Simulation summary

With transition-state theory on rev-vdW-DF2//r2SCAN+rVV10, we obtain for the reaction WF6 → WF5* + F* (opening one of the surface's Si-O bonds) on methylated amorphous SiO₂ with 2.8 × 10¹⁴ Si-CH₃/cm² and 1.4 × 10¹⁴ OH/cm² (SiOCH model) (1.45 nm² cell, gas at 10 Pa) (remark: this method missed its lab check on sticking probabilities; one patch of a glass that a learned potential made; the product can fall back, so it assumes a further step that takes 1 s; the slab may have a lower form; with estimated vibrations) a log10 of the net rate per site in s⁻¹, ignoring competing reactions (150 °C) of -16.9, a log10 of the net rate per site in s⁻¹, ignoring competing reactions (250 °C) of -16.3, a log10 of the net rate per site in s⁻¹, ignoring competing reactions (350 °C) of -15.8 and a log10 of the net rate per site in s⁻¹, ignoring competing reactions (450 °C) of -15.5.